At the PET-OMAD-S (machine-learned potential) level, Bi2O2Se in I4/mmm (+3.6% biaxial strain in the (110) plane) shows a lowest zone-center optical phonon frequency (negative if imaginary) of -38.77 cm-1.

According to GFN1-xTB (tight binding), Ga2AlBAs4 in P3m1 (-3% uniaxial strain parallel to [1-100]) has a lowest zone-center optical phonon frequency (negative if imaginary) of 28.74 cm-1.